Computed values

1. HfSeTe [Cm], two-dimensional crystal, 2L: HSE06+D3(BJ) calculated band gap 0.31 eV
2. Al₃RhNb₂ [P6₃/mmc], (101̄0) slab, 9.0 Å slab: DFT (PBEsol) electronic DOS in a window of about ±0.2 eV centered on the Fermi energy 0.537 states/eV per atom
3. NbNiGe [Pnma], (010) surface, 7.5 Å film: DFT (PBEsol) work function φ 4.58 eV
4. Al₆Ni₃CoRu₂ [P3m1], V_Ni× center (site 1 of 3), 36-atom simulation cell, with respect to the elemental phases: HSE06 hybrid DFT (remark: doubtful: it includes the strain energy of another functional's geometry) E_f 0.77 eV
5. half-Heusler TiRhSb [F-43m], (110) surface, 4.3 Å film: HSE06 hybrid DFT ionization potential 4.59 eV
6. Ni₂Ca₂Ge [C2/c], (100) slab, 8.9 Å slab: DFT (PBEsol) (remark: doubtful) electronic DOS in a window of about ±0.2 eV centered on the Fermi energy 0.622 states/eV per atom
7. Pd2Cu7AlSn2 [Imm2]: r2SCAN meta-GGA (remark: doubtful: it includes the strain energy of another functional's geometry) ΔH_f -0.17 eV/atom
8. Zn₄Mg₅ [I4/mmm], (100) slab, 17.5 Å slab: r2SCAN meta-GGA work function φ 3.64 eV
9. MgRuAs [P-62m]: DFT (PBEsol) elastic modulus C33 167.5 GPa, elastic modulus C44 59.65 GPa, ν_VRH 0.321, longitudinal wave speed c_L in a polycrystal 5.570 km s⁻¹, speed of sound (shear waves, polycrystal) 2.859 km s⁻¹, Debye temperature from elastic constants 383.3 K
10. SnCoRhTi [F4̄3m], In_Sn center, 1 out of 8: MACE-MPA-0 (machine-learned potential) (remark: not the ground state) substitutional energy 0.16 eV
11. Ba2PtPd3Ga4 [C222], Li substituting for Ga (site 2 of 3), 1 in 12: DFT (PBEsol) cell length a 6.292 angstrom, cell length b 6.284 angstrom, unit-cell edge length c 10.40 angstrom, mean distance between the dopant and its 4 nearest neighbours 2.676 angstrom, volume change per atom 0.070 %
12. In₅As₂Sb₃ [Cm], (010) slab, 6.7 Å slab: HSE06 hybrid DFT calculated band gap 0.79 eV [experiment: bulk InAs0.4Sb0.6 (alloy, F-43m): optical gap = 0.1 eV (298 K, approximate composition of gap minimum; may be raised by Moss-Burstein shift, optical absorption)]
13. NpAl3 [Pm-3m], neutral Al vacancy, 32-atom cell: DFT (PBEsol) (remark: not the ground state) electronic DOS in a window of about ±0.4 eV centered on the Fermi energy 1.725 states/eV per atom, spin polarization ratio near the Fermi energy 66.09 %, net μ_spin per cell 32.06 Bohr magnetons, maximum spin magnetic moment on a single atom 3.429 Bohr magnetons
14. Ti2Au3 [P4/nmm], (100) surface, 11.8 Å film: r2SCAN meta-GGA (remark: doubtful) work function φ 4.11 eV
15. LaAuGaAl2 [Imm2]: DFT (PBEsol) (remark: without LO-TO splitting) highest Γ-point phonon frequency 343 cm⁻¹
16. NbTaCN [P3m1], (112̄0) slab, 7.4 Å slab: DFT (PBEsol) calculated band gap 0.00 eV
17. Zr₃GeO₈ [I4̄2m], Rh_Zr center (8-fold site), 1 out of 6: optB86b-vdW calculated largest eigenvalue gap in the neighborhood of the Fermi level 1.496 eV, calculated energy of the lowest unoccupied state relative to the highest occupied state 0.000 eV
18. Pd₃Ti₂ [Cmcm], (010) slab, 9.4 Å slab: HSE06 hybrid DFT work function φ 4.37 eV
19. Al₄CdSb₄S [R3m], (112̄0) slab, 8.7 Å slab: DFT (PBEsol) specific surface energy 0.55 J m⁻²
20. NiPtCoFe [I4̄m2], (100) slab, 7.3 Å slab: MS-B86bl (remark: doubtful: it includes the strain energy of another functional's geometry) specific surface energy 2.35 J m⁻²
21. Zn₂CdMgTe₄ [Pm], Zn_Cd× center, 32-atom simulation cell, with respect to the elemental phases: HSE06 hybrid DFT (remark: doubtful: it includes the strain energy of another functional's geometry) E_f -0.09 eV
22. PtCoSr₂O₆ [I4/m], (100) slab, 5.2 Å slab: MACE-MPA-0 (machine-learned potential) specific surface energy 0.72 J m⁻²
23. K₂HOBr [P2₁/m]: r2SCAN+D3(BJ)-ATM cell volume per atom 22.4 Å³/atom
24. NiCN2 [Cmcm], O substituting for N, 1 in 16: DFT (PBEsol) (remark: doubtful) net μ_spin per cell 0.003 Bohr magnetons, maximum spin magnetic moment on a single atom 1.130 Bohr magnetons
25. CoZrSi [Pnma], (100) slab, 16.0 Å slab: v2-sregTM work function φ 4.79 eV
26. Al₃NiCoRh [P4mm], (110) slab, 6.2 Å slab: DFT (PBEsol) electronic DOS in a window of about ±0.2 eV centered on the Fermi energy 0.491 states/eV per atom, spin polarization ratio near the Fermi energy -4.55 %, maximum spin magnetic moment on a single atom 0.114 Bohr magnetons
27. TiCoNiZn [F-43m]: DFT (PBEsol) cell length a 5.757 angstrom
28. ZnCd₅S₄Se₂ [P1], Cl_S center (site 1 of 4), 1 out of 8: r2SCAN+D3(BJ)-ATM+SOC (remark: doubtful: it includes the strain energy of another functional's geometry) substitutional energy 0.91 eV
29. In₆PSb₅ [C2/m]: r2SCAN meta-GGA cell length a 14.31 angstrom, cell length b 4.184 angstrom, unit-cell edge length c 12.01 angstrom, ρ_calc 6.802 g/cm³, mean nearest-neighbor separation 2.911 angstrom, ∠(a, c) of the conventional cell 115.5 °
30. WTaSSe₃ [P6̄m2]: DFT-LDA electronic DOS in a window of about ±0.4 eV centered on the Fermi energy 0.392 states/eV per atom
31. In₅P₂As₂Sb [Cm], (010) slab, 4.3 Å slab: HSE06 hybrid DFT specific surface energy 0.43 J m⁻²
32. SiC (silicon carbide) [R3m]: HISS calculated band gap 2.56 eV [experiment: SiC (4H, P63mc): band gap = 3.2 eV (298 K)]